HfO3 (R-3m, #166) was studied in LDA, where its density of states within about 0.4 eV of the Fermi level equals 1.179 states/eV per atom. CrCsTe2 (R3m, #160) (at 2 GPa) was studied in MN15, where its largest spin moment on one atom equals 3.670 μB. Within MACE-MPA-0 (machine-learned potential), Ag2BeGeSe4 (Fmm2, #42) is found to have an energy relative to the I-4 order of 37.89 meV/atom. Within vdW-DF2, CdPb4S3Se2 (I4/mmm, #139) is found to have a calculated smallest direct gap of 0.769 eV.